r2SCAN+rVV10 with HSE06 band edges predicts that an Au(110) contact to ML α-In2Se3 (octahedral In down) (remark: this method failed a lab check: a barrier's change between two contacts, against spectra) has an n-type barrier height of -0.473 eV and a p-type barrier height of 2.01 eV. r2SCAN+rVV10 with HSE06 band edges gives a film of zircon-type ZrSiO4(110) on α-SeO2(100) a valence band discontinuity ΔEv (positive if higher in the film) of 0.462 eV and a conduction band discontinuity ΔEc (positive if higher in the film) of 1.93 eV. DFT (r2SCAN) gives the (10-17) surface of Ra3Lu4O9 (R-3m) a specific surface energy of 1.08 J/m². r2SCAN+rVV10 with HSE06 band edges predicts that a Mo(100) contact to ML SnSe (remark: the sheet didn't stay whole; this method failed a lab check: a barrier's change between two contacts, against spectra) has an n-type barrier height of 0.554 eV and a p-type barrier height of 0.991 eV. r2SCAN+rVV10 with HSE06 band edges predicts that a ZrNI/InSe van der Waals heterostructure (remark: this method failed a lab check: barrier for holes) has a valence band discontinuity ΔEv (positive if higher in the bottom layer) of -1.04 eV. r2SCAN+rVV10 gives a film of trigonal MgI2(0001) on rhombohedral RbSmO2(0001) an interface separation energy of 0.126 J/m², a minimum distance across the interface d_min of 3.75 Å and an interface dipole potential step ΔV of 0.859 eV. r2SCAN+rVV10 predicts that a film of body-centered cubic Na(110) on cubic LaRu2(111) has a minimum distance across the interface d_min of 2.99 Å. DFT-LDA gives BiTe (P-3m1) a D_calc of 8.53 g/cm3, a signed distance to the hull of all other phases (positive above) of 0 meV per atom and a N(EF) of 0.02 per eV per atom. Measurements on it find a density of 8.16 g/cm³ (tsumoite, natural mineral, directly measured). r2SCAN+rVV10 predicts that Ni(111) on Hf-ended SrHfO3(101) (orthorhombic perovskite structure) has an equilibrium interface separation deq of 2.15 Å. HSE06 + spin-orbit coupling gives the Si0.90625Ge0.0625Sn0.03125/Ge heterojunction, pseudomorphic on Ge(001) a conduction band discontinuity ΔEc (positive if higher in the second layer) of 0.642 eV, a valence band discontinuity ΔEv (positive if higher in the first layer) of -0.449 eV, a computed band gap of the first layer of 0.522 eV and a computed band gap of the second layer of 0.716 eV. r2SCAN+rVV10 predicts that a film of rutile-type IrO2(101) on CaCu5-type ThIr5(10-10) has an interface separation energy of 4.06 J/m², a minimum distance across the interface d_min of 2.12 Å and a Φ(film) − Φ(substrate) of 1.91 eV. r2SCAN+rVV10 with HSE06 band edges predicts that the Cu3Au-type NbIr3(100)/cubic InP(100) contact (remark: this method failed a lab check: a barrier's change between two metals on one substrate) has an n-type barrier height of 0.302 eV and a p-type barrier height of 1.08 eV. r2SCAN+rVV10 with HSE06 band edges predicts that the hexagonal Ru(10-10)/hexagonal MgTe(10-10) contact (remark: this method failed a lab check: a barrier's change between two metals on one substrate) has an n-type barrier height of 1.82 eV and a p-type barrier height of 1.30 eV. a dielectric-dependent hybrid + spin-orbit coupling predicts that the β-AlxIn1−xGaO3 (x = 0.75)/β-Al1.5In0.25Ga0.25O3 heterojunction, pseudomorphic on β-Al0.75In0.25GaO3(010) has a conduction band discontinuity ΔEc (positive if higher in the second layer) of 0.461 eV, a computed band gap of the first layer of 5.55 eV and a computed band gap of the second layer of 6.19 eV. r2SCAN+rVV10 predicts that a film of hexagonal TaB2(10-11) on olivine-type BeAl2O4(010) (remark: this method failed a lab check: work of separation) has an interface separation energy of 1.04 J/m². DFT (r2SCAN) predicts that a-HfO2 covered by Rh3Si (remark: a learned potential made the glass) has an electrode work function (WF) after interface cleavage of 4.59 eV and an unrelaxed work of adhesion of 1.56 J/m². r2SCAN+rVV10 gives a MoSe2/MoxW1−xTe2 (x = 0.75) van der Waals heterostructure a binding energy Eb of 17.3 meV Å⁻², an interface spacing of 3.70 Å and a potential step due to the interface dipole of 0.0869 eV. r2SCAN+rVV10 with HSE06 band edges predicts that a film of cubic Si(110) on rhombohedral KNdTe2(10-14) (remark: 4f levels left out) has a valence band discontinuity ΔEv (positive if higher in the film) of -0.0875 eV and a conduction band discontinuity ΔEc (positive if higher in the film) of -0.561 eV. r2SCAN+rVV10 gives YThN2 (P4/mmm, tetragonal) an interfacial adhesion work W_adh with Cu(001) at the r²SCAN+rVV10 level of 2.20 J/m² and an adhesion-to-cohesion ratio for contact with copper (001) at the r²SCAN-rVV10 level of 0.54. r2SCAN+rVV10 with HSE06 band edges gives the 3C-Ag(110)/rhombohedral RbLuSe2(0001) contact, fit 2 (remark: this method failed a lab check: a barrier's change between two metals on one substrate) an n-type barrier height of 2.65 eV and a p-type barrier height of 0.00465 eV. r2SCAN+rVV10 gives bilayer ZrNCl (remark: this method failed a lab check: normal stiffness) an interfacial normal stiffness of 48.8 GPa/nm. r2SCAN+rVV10 gives Fm-3m K2SnCl6(100) on Fm-3m PbS(100), fit 3 an interface separation energy of 0.239 J/m², a minimum distance across the interface d_min of 3.23 Å and an interface dipole potential step ΔV of -0.593 eV. r2SCAN+rVV10 with HSE06 band edges predicts that a film of hexagonal MoS2(0001) on antiferroelectric PbZrO3(100) has a valence band discontinuity ΔEv (positive if higher in the film) of -0.200 eV and a conduction band discontinuity ΔEc (positive if higher in the film) of -2.29 eV. r2SCAN+rVV10 with HSE06 band edges gives a film of orthorhombic CaTiO3(010) on tetragonal ZnSnP2(100) a valence band discontinuity ΔEv (positive if higher in the film) of -2.44 eV and a conduction band discontinuity ΔEc (positive if higher in the film) of -0.228 eV.